Formula  Case  Functional  Remark  QCC C_Q for In-115 [MHz]
amorphous InGaZnO4 (cooled at 3 K/ps)  In atom (bonded to 4 O and 1 H; to 4 O without the defect; 1.85 Å from the defect) at an O vacancy holding one H (charge -1; as H on metal; the missing O was bonded to 2 Ga and 1 Zn; nearest metals Zn at 1.4 Å, Ga at 1.4 Å, Ga at 2.0 Å, Zn at 3.4 Å and Zn at 3.7 Å)  HSE06 on r2SCAN geometries  such values missed their lab check, which had only other elements; a learned potential made the glass; it may ionize in a larger cell; metals trap two of the electrons, and in HSE06 such forms are almost never as stable as charge +1  321